ωB97M-V/C-PCM//B3LYP-D4 run on germanium Ge-Ge bond oxidation (aqueous, oxidizer H2O2, cluster model Ge(OH)3-GeH3), 3 additional explicit water molecules, 1 M etchant, stepwise oxidation (remark: this method missed its lab check; ωB97M-V's barriers for Ge and SiGe are far above those from measured etch rates) finished: ΔG‡ at 25 °C (maximum rise in G from the reactants or any prior minimum) = 111.4 kJ mol⁻¹, log10 k (Eyring, per bond, k in s⁻¹, 25 °C, 1 M etchant) = -6.7
r2SCAN-D4/SMD//B3LYP-D4 run on Si–O bond cleavage in Si(OH)3-OZr(OH)3 (zirconium silicate cluster model) by HF in aqueous solution, associative pathway, 3 additional explicit waters, etchant concentration 1 mol/L (remark: this method missed its lab check; the metal has fewer neighbors than in many solids, so may react far more easily than its film; the metal may hold too few waters; forms with a further bridge, which can be much lower, were left out) finished: ΔG‡ at 25 °C (maximum rise in G from the reactants or any prior minimum) = 65.8 kJ mol⁻¹, log10 k (Eyring, per bond, k in s⁻¹, 25 °C, 1 M etchant) = 1.3
r2SCAN-D4/SMD//B3LYP-D4 run on oxidation by aqueous H2O2 of the Si–H bond in SiGe modeled as a SiH(GeH3)2–H cluster, 3 additional explicit water molecules, 1 M etchant, stepwise oxidation (remark: this method missed its lab check) finished: ΔG‡ at 25 °C (maximum rise in G from the reactants or any prior minimum) = 100.6 kJ mol⁻¹, log10 k (Eyring, per bond, k in s⁻¹, 25 °C, 1 M etchant) = -4.8
PBE0-D3(BJ)/SMD//B3LYP-D4 run on Si–Si bond cleavage in the silicon cluster model SiH(SiH3)2-SiH3 by two HF molecules in aqueous solution, explicit solvation by 3 extra waters, 1 molar etchant in preassociated form, associative channel (remark: this method missed its lab check) finished: ΔG‡ at 25 °C (maximum rise in G from the reactants or any prior minimum) = 139.8 kJ mol⁻¹, base-10 logarithm of the per-bond Eyring rate in s⁻¹ at 25 °C and a pre-associated etchant concentration of 1 mol L⁻¹ = -11.7
ωB97M-V/C-PCM//B3LYP-D4 run on aqueous oxidation of the Si-Si bond of Si(OH)3-SiH2BH3⁻ (a cluster model of boron-doped silicon) by peracetic acid, one-step oxidation, [etchant] = 1 M, 3 extra explicit H2O (remark: this method missed its lab check) finished: ΔG‡ at 25 °C (maximum rise in G from the reactants or any prior minimum) = 96.6 kJ mol⁻¹, log10 k (Eyring, per bond, k in s⁻¹, 25 °C, 1 M etchant) = -4.1
r2SCAN-D4/SMD//B3LYP-D4 run on F⁻-promoted hydrolytic cleavage of the Si–N bond of Si(NH2)3-NH2 (a cluster representing silicon nitride) in water, associative pathway, 3 additional explicit waters, etchant concentration 1 mol/L (remark: this method missed its lab check; ωB97M-V's Si-N barriers are far below those from measured etch rates) finished: ΔG‡ at 25 °C (maximum rise in G from the reactants or any prior minimum) = 80.7 kJ mol⁻¹, log10 k (Eyring, per bond, k in s⁻¹, 25 °C, 1 M etchant) = -1.3
PBE0-D3(BJ)/SMD//B3LYP-D4 run on In–O bond cleavage in In(OH)2(H2O)-OIn(OH)2(H2O) (a cluster model of In2O3) by H2O2 in aqueous solution with the reagent's O–O bond left intact, with 3 extra explicit water molecules and 1 M etchant, route where the new group first attaches to the metal (remark: this method missed its lab check; the metal has fewer neighbors than in many solids, so may react far more easily than its film; the metal may hold too few waters; ωB97M-V's barriers on metals are below measured ones; forms with a further bridge, which can be much lower, were left out) finished: ΔG‡ at 25 °C (maximum rise in G from the reactants or any prior minimum) = 37.2 kJ mol⁻¹, log10 k (Eyring, per bond, k in s⁻¹, 25 °C, 1 M etchant) = 6.3
r2SCAN-D4/SMD//B3LYP-D4 run on splitting of the Si–O linkage of Si(NHSiH3)2(OH)-OSiH3 (a molecular model of silicon oxynitride) by the OH⁻ anion in aqueous media, associative pathway, 3 additional explicit waters, etchant concentration 1 mol/L (remark: this method missed its lab check) finished: ΔG‡ at 25 °C (maximum rise in G from the reactants or any prior minimum) = 38.6 kJ mol⁻¹, log10 k (Eyring, per bond, k in s⁻¹, 25 °C, 1 M etchant) = 6.0
PBE0-D3(BJ)/SMD//B3LYP-D4 run on the aqueous cleavage of the Si-N bond of SiF3-N(SiH3)2 (a cluster model of silicon nitride) by water (helped by NH4⁺), 3 further explicit waters, etchant at 1 mol/L, an alternative to the lowest path found, associative path (remark: this method missed its lab check; ωB97M-V's Si-N barriers are far below those from measured etch rates) finished: ΔG‡ at 25 °C (maximum rise in G from the reactants or any prior minimum) = 45.2 kJ mol⁻¹
LC-ωPBE-D3(BJ)/SMD//B3LYP-D4 run on hydrolysis of the Ti–O bond in the TiO2 cluster model Ti(OH)2F-OTi(OH)3 by H2O in aqueous solution, hydrolysis in pure water, 3 additional explicit water molecules (remark: this method missed its lab check; the metal has fewer neighbors than in many solids, so may react far more easily than its film; the metal may hold too few waters; ωB97M-V's barriers on metals are below measured ones; forms with a further bridge, which can be much lower, were left out) finished: ΔG‡ at 25 °C (maximum rise in G from the reactants or any prior minimum) = 41.9 kJ mol⁻¹, common logarithm of the transition-state theory (TST) rate per bond per second in pure water at 25 °C = 5.5
r2SCAN-D4/SMD//B3LYP-D4 run on reaction in which Cl2 oxidizes the Si-Si bond of the silicon model cluster SiH(SiH3)2-SiH3 in water, one-step oxidation, [etchant] = 1 M, 3 extra explicit H2O (remark: this method missed its lab check) finished: ΔG‡ at 25 °C (maximum rise in G from the reactants or any prior minimum) = 66.3 kJ mol⁻¹, log10 k (Eyring, per bond, k in s⁻¹, 25 °C, 1 M etchant) = 1.2
ωB97M-V/C-PCM//B3LYP-D4 run on aqueous oxidation of the Si-H bond of Si(AsH2)(SiH3)(OH)-H (a cluster model of silicon with arsenic) by peracetic acid, one-step oxidation, [etchant] = 1 M, 3 extra explicit H2O (remark: this method missed its lab check) finished: ΔG‡ at 25 °C (maximum rise in G from the reactants or any prior minimum) = 126.8 kJ mol⁻¹, log10 k (Eyring, per bond, k in s⁻¹, 25 °C, 1 M etchant) = -9.4
LC-ωPBE-D3(BJ)/SMD//B3LYP-D4 run on aqueous W-O scission with H2PO4⁻ as the etching species (WO2(OH)-OWO2OH cluster for WO3), with 3 extra explicit water molecules and 1 M etchant, route where the new group first attaches to the metal (remark: this method missed its lab check; the metal has fewer neighbors than in many solids, so may react far more easily than its film; the metal may hold too few waters; ωB97M-V's barriers on metals are below measured ones; forms with a further bridge, which can be much lower, were left out) finished: ΔG‡ at 25 °C (maximum rise in G from the reactants or any prior minimum) = 44.0 kJ mol⁻¹, log10 k (Eyring, per bond, k in s⁻¹, 25 °C, 1 M etchant) = 5.1
ωB97M-V/C-PCM//B3LYP-D4 run on the aqueous cleavage of the Si-O bond of SiF3-OSi(NH2)3 (a cluster model of silicon oxynitride) by water, 3 further explicit waters, in pure water, an alternative to the lowest path found, associative path (remark: this method missed its lab check) finished: ΔG‡ at 25 °C (maximum rise in G from the reactants or any prior minimum) = 61.8 kJ mol⁻¹
ωB97M-V/C-PCM//B3LYP-D4 run on aqueous cleavage of the Si-O bond of Si(OSiH3)2(SiH3)-OSiH3 (a cluster model of silicon's native oxide) by HF, associative pathway, 3 additional explicit waters, etchant concentration 1 mol/L (remark: this method missed its lab check) finished: ΔG‡ at 25 °C (maximum rise in G from the reactants or any prior minimum) = 71.7 kJ mol⁻¹, log10 k (Eyring, per bond, k in s⁻¹, 25 °C, 1 M etchant) = 0.2
PBE0-D3(BJ)/SMD//B3LYP-D4 run on the aqueous cleavage of the Si-N bond of Si(OSi(OH)3)(OH)2-NHSiH3 (a cluster model of nitride with silica on it) by HF with H3O⁺, 3 further explicit waters, etchant at 1 mol/L, its parts already together, associative path (remark: this method missed its lab check; ωB97M-V's Si-N barriers are far below those from measured etch rates) finished: ΔG‡ at 25 °C (maximum rise in G from the reactants or any prior minimum) = 28.7 kJ mol⁻¹, base-10 logarithm of the per-bond Eyring rate in s⁻¹ at 25 °C and a pre-associated etchant concentration of 1 mol L⁻¹ = 7.8
ωB97M-V/SMD//B3LYP-D4 run on the aqueous cleavage of the Si-O bond of SiF3-OSi(OH)3 (a cluster model of SiO2) by water (helped by ethylenediamine), 3 further explicit waters, etchant at 1 mol/L, an alternative to the lowest path found, associative path (remark: this method missed its lab check) finished: ΔG‡ at 25 °C (maximum rise in G from the reactants or any prior minimum) = 38.9 kJ mol⁻¹
PBE0-D3(BJ)/SMD//B3LYP-D4 run on the aqueous cleavage of the Si-O bond of Si(OH)3-OSi(OH)F2 (a cluster model of SiO2) by HF with H3O⁺, 3 further explicit waters, etchant at 1 mol/L, its parts already together, associative path (remark: this method missed its lab check) finished: ΔG‡ at 25 °C (maximum rise in G from the reactants or any prior minimum) = 59.0 kJ mol⁻¹, base-10 logarithm of the per-bond Eyring rate in s⁻¹ at 25 °C and a pre-associated etchant concentration of 1 mol L⁻¹ = 2.5
ωB97M-V/C-PCM//B3LYP-D4 run on oxidation of SiHF2–GeH3 (SiGe model cluster) at the Si–Ge bond by CH3COOOH(aq), 3 additional explicit water molecules, 1 M etchant, stepwise oxidation (remark: this method missed its lab check; ωB97M-V's barriers for Ge and SiGe are far above those from measured etch rates) finished: ΔG‡ at 25 °C (maximum rise in G from the reactants or any prior minimum) = 60.7 kJ mol⁻¹, log10 k (Eyring, per bond, k in s⁻¹, 25 °C, 1 M etchant) = 2.2
ωB97M-V/SMD//B3LYP-D4 run on aqueous cleavage of the Si-C bond of Si(OH)3-CH2NH2 (a cluster model of a low-k film, as made or after a plasma) by F⁻, associative pathway, 3 additional explicit waters, etchant concentration 1 mol/L (remark: this method missed its lab check) finished: ΔG‡ at 25 °C (maximum rise in G from the reactants or any prior minimum) = 112.1 kJ mol⁻¹, log10 k (Eyring, per bond, k in s⁻¹, 25 °C, 1 M etchant) = -6.8, log_10 of the per-bond second-order Eyring rate constant (M⁻¹ s⁻¹) at 25 °C in the dilute limit = -6.8
LC-ωPBE-D3(BJ)/SMD//B3LYP-D4 run on the aqueous oxidation of the Si-Si bond of Si(SiH3)2(OH)-SiH3 (a cluster model of silicon) by HOCl, 3 further explicit waters, etchant at 1 mol/L, one-step oxidation (remark: this method missed its lab check) finished: ΔG‡ at 25 °C (maximum rise in G from the reactants or any prior minimum) = 83.5 kJ mol⁻¹, log10 k (Eyring, per bond, k in s⁻¹, 25 °C, 1 M etchant) = -1.8
PBE0-D3(BJ)/SMD//B3LYP-D4 run on the aqueous oxidation of the Si-Ge bond of SiH2F-GeH3 (a cluster model of SiGe) by H2O2, 3 further explicit waters, etchant at 1 mol/L, multistep oxidation (remark: this method missed its lab check; ωB97M-V's barriers for Ge and SiGe are far above those from measured etch rates) finished: ΔG‡ at 25 °C (maximum rise in G from the reactants or any prior minimum) = 67.2 kJ mol⁻¹, log10 k (Eyring, per bond, k in s⁻¹, 25 °C, 1 M etchant) = 1.0
LC-ωPBE-D3(BJ)/SMD//B3LYP-D4 run on aqueous cleavage of the Hf-O bond of Hf(OH)3-OZr(OH)3 (a cluster model of doped or mixed HfO2) by HF with H3O⁺, 3 further explicit waters, etchant at 1 mol/L, its parts already together, a second alternative to the lowest path found, a path on which the metal first binds the new group (remark: this method missed its lab check; the metal has fewer neighbors than in many solids, so may react far more easily than its film; the metal may hold too few waters; ωB97M-V's barriers on metals are below measured ones; forms with a further bridge, which can be much lower, were left out) finished: ΔG‡ at 25 °C (maximum rise in G from the reactants or any prior minimum) = 77.0 kJ mol⁻¹
PBE0-D3(BJ)/SMD//B3LYP-D4 run on In–As bond oxidation in InCl2(H2O)-AsH2 (InAs cluster model) by aqueous H2O2, 3 additional explicit water molecules, 1 M etchant, stepwise oxidation (remark: this method missed its lab check; B3LYP-D4 and ωB97M-V disagree, so the saddle may be misplaced; the metal has fewer neighbors than in many solids, so may react far more easily than its film; the metal may hold too few waters; ωB97M-V's barriers on metals are below measured ones) finished: ΔG‡ at 25 °C (maximum rise in G from the reactants or any prior minimum) = 87.3 kJ mol⁻¹, log10 k (Eyring, per bond, k in s⁻¹, 25 °C, 1 M etchant) = -2.5